Calculated properties

| Formula | System | Theory | Remark | Result |
|---|---|---|---|---|
| a free-standing (110) film of 6 cation layers cut from tetragonal (P42/nmc) HfO2 | indexed on a 3.6 × 3.6 × 5.2 Å cell, with 1 NH3 taken up on each face per 26 Å² cell | PBEsol on r2SCAN+rVV10 geometries | not checked against measurements; it may have no barrier to the lower form; the bare film was held to its symmetry; only metastable | energy change from the bare film (per NH3 taken up, negative if favorable) -1.268 eV |
| substrate-free Hf0.5Zr0.5O2 film with a thickness of 8 cation layers, cut parallel to the (011) plane of the polar Pca21 crystal | polar axis along c, alternating Hf and Zr planes, 2 H2O adsorbed per 37 Å² surface cell on each side | one-shot HSE06 on r2SCAN+rVV10 orbitals and geometries | the same calculation in r2SCAN+rVV10 missed its lab check; includes the effect of the field from its faces' net charge; the bare film is only metastable; it may have no barrier to the lower form; only metastable | energy change from the bare film (per H2O taken up, negative if favorable) -1.502 eV |
| substrate-free ZrO2 film with a thickness of 6 cation layers, cut parallel to the (100) plane of the polar Pca21 crystal | polar axis [001], NH3-covered surfaces (2 NH3/26 Å² each) | HSE06 on r2SCAN+rVV10 geometries | not checked against measurements; the bare film is only metastable | energy change from the bare film (per NH3 taken up, negative if favorable) -0.653 eV |